Calculated properties

crystal & symmetry & experiment & method & total magnetic moment per atom [Bohr magnetons per atom] \\
\hline
B2 FeCo & Pm-3m & saturation moment per atom 2.4 μB (nearly complete atomic order) & DFT (r2SCAN) & 2.41 \\
tetragonal Ag$_{2}$InF$_{6}$ & #136 & - & DFT (r2SCAN) & 0.11 \\
monoclinic Sr$_{6}$TiRu$_{2}$O$_{12}$ & #12 & - & DFT (r2SCAN) & 0.00 \\
pyrochlore Yb$_{2}$Ti$_{2}$O$_{7}$ & - & - & DFT (r2SCAN) & 0.18 \\